Calculated properties

rhombohedral Ti₂Ni₂AlP in R3m, rhombohedral was studied in HSEsol, where its computed Eg^dir equals 0.662 eV.